When C₄H₂₀B₄I₂N₂O₆ [P-1] (3 GPa) is calculated with HSE06+D3(BJ) (remark: doubtful), the electron effective mass is 7.27 electron masses.
We ran DFT (r2SCAN) on tetragonal CsAuBr3 perovskite [I4/mmm] (-0.8% biaxial strain in the (001) plane) and found that its electron effective mass is 0.17 electron masses.
We ran r²SCAN+D3(BJ) on C₈H₂₁NO₄Se [P-1] (remark: doubtful) and found that its electron effective mass is 2.14 electron masses.
When Ba2SnTe3 [C2/c] (at 1.5 GPa) is calculated with DFT (PBEsol) (remark: doubtful), the electron effective mass is 0.49 electron masses.
When BeO [P42/mnm] is calculated with r²SCAN-L, the electron effective mass is 0.59 electron masses.
When lutetium fluoride [P6₃/mmc] is calculated with BEEF-vdW, the electron effective mass is 0.46 electron masses.
We ran DFT (r2SCAN) on bismuth niobate [Cmc2₁] (under uniaxial strain of -2% in the [100] direction) (remark: doubtful) and found that its electron effective mass is 1.00 electron masses.
We ran mTASK on Cd3HgS4 [Pmm2] and found that its electron effective mass is 0.20 electron masses.
When lanthanum copper oxyselenide [P4/nmm] is calculated with PBEsol+U, the electron effective mass is 0.55 electron masses.
We ran DFT (PBEsol) on Mg₂SnTe₄ [I-42m] and found that its electron effective mass is 0.48 electron masses.
We ran rev-vdW-DF2 on Cd₂SnTe₅Zn₂ [Cm] (Cm chemical order, 53% hetero-pairs) and found that its electron effective mass is 0.53 electron masses.
When CaFO [C2/m] is calculated with DFT (r2SCAN), the electron effective mass is 1.32 electron masses.
We ran DFT (PBEsol) on Sc3IrO6 [R-3] (-0.5% biaxial strain in the (0001) plane) and found that its electron effective mass is 2.57 electron masses.
We ran vdW-DF2 on O₅Sc₂Sr₂ [P4/mmm] (under uniaxial strain of -2% in the [100] direction) and found that its electron effective mass is 0.77 electron masses.
We ran SCAN+rVV10 on CdMgS₂ [I-42d] and found that its electron effective mass is 0.24 electron masses.
We ran DFT (r2SCAN) on ScGa2AlN4 [Pmm2] and found that its electron effective mass is 0.29 electron masses.